First-principles data

formula, symmetry, theory, calculated band gap [eV]
orthorhombic Hf1 Si1 Ta1, Fmmm, DFT (r2SCAN), 0.00